compound  symmetry  functional  calculated excess of the least direct gap over the band gap by DD-RSH-CAM [eV]
Cu2MgZrO4  P2/m  DD-RSH-CAM with spin-orbit coupling  0.00
pyrargyrite Ag3SbS3  R3c  DD-RSH-CAM with spin-orbit coupling  0.59
Li2Cd3Te4  P-43m  DD-RSH-CAM with spin-orbit coupling  0.00
ZnAl3ZrN5  R3m  DD-RSH-CAM with spin-orbit coupling  0.76
Bi4Au2O9  P-42_1c  DD-RSH-CAM with spin-orbit coupling  0.35
NaBi3S5  C2/c  DD-RSH-CAM with spin-orbit coupling  0.12
BiInO3  R3c  DD-RSH-CAM with spin-orbit coupling  0.15
Zn5OS4  I-4  DD-RSH-CAM with spin-orbit coupling  0.00
ZnBe3Se4  P-43m  DD-RSH-CAM with spin-orbit coupling  0.00
LiAgBeSiTe4  I-4  DD-RSH-CAM with spin-orbit coupling  0.21
BeGaAsTe  R3m  DD-RSH-CAM with spin-orbit coupling  0.00
Hg2GeSe4  I-42m  DD-RSH-CAM with spin-orbit coupling  0.00